Compound, Symmetry, Functional, Enthalpy of formation [eV per atom]
La2BiGaBr3, P4/mmm, DFT (PBEsol), -1.06
Hf4AgZnAlGa5, #2, DFT (PBE), -0.33